{"formula": "ZnCdHg2SeTe3", "sg": "Pmm2", "xc": "LDA", "average volume per atom [A^3/atom]": 30.5}
{"formula": "Be2Al2Si2P5N", "sg": "P1", "xc": "r2SCAN", "orientationally averaged refractive index in the long-wavelength limit": 2.922}
{"formula": "Al2 O3", "sg": "R3m, No. 160", "case": "(101̄0) biaxial strain, ε = +1.2%", "xc": "PBEsol", "computed lowest direct band-gap energy E_dir [eV]": 3.965, "lab value": "unstrained Al2 O3 (α, R-3c): band gap = 8.8 eV (300 K)"}
{"formula": "Al1 Ga3 N2 P2", "sg": "Cm, No. 8", "xc": "HSE06", "average electron effective mass [m_e]": 0.20}
{"formula": "D022-Mn₃Ga", "sg": "I4/mmm, No. 139", "case": "uniaxial strain ∥ [001]: -1%", "xc": "PBEsol", "magnetic moment per atom [μ_B/atom]": 0.39, "lab value": "unstrained Mn3Ga (D022, I4/mmm): saturation moment per atom = 0.26 μB"}
{"formula": "Lu1 Ru1", "sg": "Pm3̄m, No. 221", "xc": "PET-OMAD-S (machine-learned potential)", "G_Hill [GPa]": 52.88, "aggregate Young's modulus Y (VRH) [GPa]": 139.9, "second-order elastic constant C11 [GPa]": 218.5, "second-order elastic constant C12 [GPa]": 87.90, "second-order elastic constant C44 [GPa]": 45.92, "Hill-averaged Poisson ratio": 0.323}
{"formula": "As1 Ga4 P3", "sg": "P3m1, No. 156", "case": "(112̄0) biaxial strain, ε = +1%", "xc": "SCAN+rVV10", "computed lowest direct band-gap energy E_dir [eV]": 1.283}
{"formula": "O2 Sr1", "sg": "C2/c, No. 15", "case": "(001) biaxial strain, ε = -1.5%", "xc": "PBEsol", "lowest optical phonon frequency at Γ (imaginary shown as negative) [cm-1]": 106.8, "mean phonon thermal conductivity κ_ph at a temperature of 300 K [W m-1 K-1]": 4.167, "κ_l,avg (300 K, no isotope scattering) [W m-1 K-1]": 4.173}
{"formula": "Rb4HIBr2", "sg": "P2/m", "xc": "PBEsol+D3(BJ)", "remark": "doubtful", "average electron effective mass [m_e]": 1.03}
{"formula": "Cs2TaOBrF4", "sg": "I4mm", "xc": "r2SCAN", "calculated density [g/cm³]": 4.497, "average nearest-neighbor distance [Å]": 2.292, "length of lattice vector a [Å]": 6.963, "lattice parameter c [Å]": 9.421, "average distance from the F site to its first coordination shell [Å]": 1.941}
{"formula": "Ca3 O8 Zn5", "sg": "P3m1, No. 156", "xc": "rigid-ion Morse (force field)", "average volume per atom [A^3/atom]": 14.0}
{"formula": "Pt2Mo-type MoNi₂", "xc": "r2SCAN", "formation energy from the elements [eV atom⁻¹]": -0.04}
{"formula": "LaTi2InC", "sg": "P4/mmm", "case": "on the lattice of LaTi2AlC", "xc": "HSE06", "remark": "doubtful: the cells may be in different spin or electronic states, so their differences needn't come from the stated change; without LO-TO splitting", "maximum zone-center phonon frequency (no LO-TO splitting) [cm-1]": 508}
{"formula": "Al1 In2 Mg1 Sr2", "sg": "Cm, No. 8", "case": "uniaxial strain ∥ [010]: +1.5%", "xc": "r2SCAN", "average volume per atom [A^3/atom]": 29.1}
{"formula": "N1 Nb1 O2 Sr1", "sg": "I4cm, No. 108", "case": "uniaxial strain ∥ [110]: +0.5%", "xc": "SevenNet-l3i5+D3(BJ) (machine-learned potential)", "lowest optical phonon frequency at Γ (imaginary shown as negative) [cm-1]": 102.1}
{"formula": "Cd1 Cu2 Ge1 S1 Se3", "sg": "Cm, No. 8", "case": "pressure: 1 GPa", "xc": "PET-MAD-S 1.6 (machine-learned potential)", "lowest optical phonon frequency at Γ (imaginary shown as negative) [cm-1]": 45.94}
{"formula": "Cd1 Na1 Sb1", "sg": "P6₃/mmc, No. 194", "xc": "MGGAC", "direction-averaged hole mass m_h (harmonic mean) [m_e]": 0.178}
{"formula": "Al1 Cu1 Ir1 Ta1", "sg": "Pmmm, No. 47", "xc": "PBEsol", "calculated density [g/cm³]": 13.22, "average nearest-neighbor distance [Å]": 2.652, "length of lattice vector a [Å]": 3.369, "cell parameter along the b axis [Å]": 4.096, "lattice parameter c [Å]": 4.221, "average Cu-site bond length (12 nearest neighbors) [Å]": 2.764}
{"formula": "IrAlO4", "sg": "I41md", "xc": "PBEsol", "bulk elastic modulus [GPa]": 252}
{"formula": "Ag1 Au5", "sg": "Cmmm, No. 65", "case": "uniaxial strain ∥ [010]: -1%", "xc": "HSE06", "computed band gap [eV]": 0.00}
{"formula": "Bi1 Br5 I1 In1 K2", "sg": "P1, No. 1", "xc": "HSE06", "computed lowest direct band-gap energy E_dir [eV]": 1.838}
{"formula": "Ba2Rh2Si3Ge3", "sg": "C2", "case": "-1.5% uniaxial strain along [001]", "xc": "r2SCAN", "average volume per atom [A^3/atom]": 20.2}
{"formula": "NbP2", "sg": "P6/mmm", "xc": "PBEsol", "computed band gap [eV]": 0.00}
{"formula": "MgZr2Ge", "sg": "P4/mmm", "xc": "PBEsol", "(ρλ)_avg over directions [10⁻¹⁶ Ω m²]": 10.76, "product of resistivity and electron mean free path in the ab plane [10⁻¹⁶ Ω m²]": 10.38, "ρλ figure of merit for c-axis transport [10⁻¹⁶ Ω m²]": 11.63, "Hill-averaged Poisson ratio": 0.297, "speed of sound (longitudinal, polycrystalline) [km/s]": 5.155, "aggregate shear-wave velocity V_S [km/s]": 2.768}